Computed values

threefold-coordinated Si with back bonds to one Ge, one O and one Si near the interface of HfO$_{2}$/SiO$_{2}$ on Si-strained Si$_{0.5}$Ge$_{0.5}$(001), 0.4 Å into the Si0.5Ge0.5 from interface 4, the lower (001) face of Si0.5Ge0.5 against SiO2, total charge 0, reaction: among the atoms of Si• + HF, a step that breaks Hf-F and forms Si-F; RPBE + transition-state theory with a kT/h prefactor (remark: one path at one site in one model; a more direct path may be much lower; the products have a lower arrangement; not checked against measurements); log10 of the reverse rate per second (at 125 °C): 5.1; log10 of the reverse rate per second (at 400 °C): 8.5